Simulation summary

We ran RPBE ΔSCF on r²SCAN+rVV10 geometries on a surface Ti atom (bonded to 5 N, and to S of the adsorbate; level with the adsorbate-free surface's top heavy atom) beside reacted SOCl2 (split into OS (on Ti) and 2 × Cl (on Ti)) on pristine TiN(100) (at a coverage of 0.86/nm²) (remark: its lab check passed, but had no case like this; other products may be lower) and found that its Ti 2p3/2 binding energy shift relative to the substrate peak is 0.22 eV.